First-principles data

DFT-r2SCAN run on Au6Cu5Sc (Cmmm, No. 65) finished: heat of formation = -0.19 eV/atom
DFT-r2SCAN run on AgInS4Zr (Imma, No. 74) finished: heat of formation = -1.08 eV/atom
r²SCAN+rVV10 run on AlHg2KSe4 (I222, No. 23) finished: heat of formation = -0.77 eV/atom
DFT-r2SCAN run on GaY5Zn4 (P4/mmm, No. 123) finished: heat of formation = -0.45 eV/atom
DFT-r2SCAN run on Co4Ge10Yb5 (P4/mbm, No. 127) finished: heat of formation = -0.52 eV/atom
DFT-r2SCAN run on LaRhCN (P4/nmm) finished: heat of formation = -0.72 eV/atom
r²SCAN+U run on KNiO4Pa (Imma, No. 74) finished: heat of formation = -2.59 eV/atom
r²SCAN+rVV10 run on NpH2Br8 (C2/m) finished: heat of formation = -0.78 eV/atom
DFT-r2SCAN run on Co3Mo3N (Fd-3m, No. 227) finished: heat of formation = -0.14 eV/atom
r²SCAN+U+rVV10 run on Cl4CoKTl (P21/m, No. 11) finished: heat of formation = -1.43 eV/atom
r²SCAN+rVV10 run on AuBa6Br2I3 (C2/m, No. 12) finished: heat of formation = -1.55 eV/atom
r²SCAN+rVV10 run on SrSbAs (Pm) finished: heat of formation = -0.85 eV/atom